Computed values

When YCoSn2 (space group P21/m) is calculated with r2SCAN, the atomic volume is 22 Å³ per atom.
When RbSiF5 (space group P212121) is calculated with HSE06, the computed minimum vertical gap between the valence and conduction bands is 9.84 eV.
When Hf2Ni2AlSb (space group I-42d) is calculated with r2SCAN, the formation energy from the elements is -0.7 eV per atom.
We ran r2SCAN+rVV10 on MgInPTe (space group Pmn21) and found that its net magnetic moment μ is 0.0 μB per atom.